Calculated properties

According to r2SCANh, SrAg6O8 in #225 has a largest local moment of 0.05 μ_B and a μ_0M_s of 0.03 T. According to r2SCAN+rVV10, Cs2ZnRu(CN)6 in #225 has a formation energy per atom of -0.26 eV per atom. According to DFT (PBE), TiPt in Cmcm has a crystal density of 12.54 g cm⁻³, a signed distance to the hull of all other phases (positive above) of 22 meV/atom, an atomization energy per atom of 6.32 eV per atom and a DOS at EF of 0.86 per eV per atom. According to r2SCAN meta-GGA, Eu2OI2 in #72 has a mean atomic volume of 30.8 Å³/atom.